When KNaZnTe₂ in I4̄m2 is calculated with GGA-PBEsol, the frequency of the lowest Γ-point optical mode (negative values denote imaginary frequencies) is 55.78 1/cm.
When BN in P6̄m2 is calculated with DFT-LDA, the frequency of the lowest Γ-point optical mode (negative values denote imaginary frequencies) is 54.48 1/cm.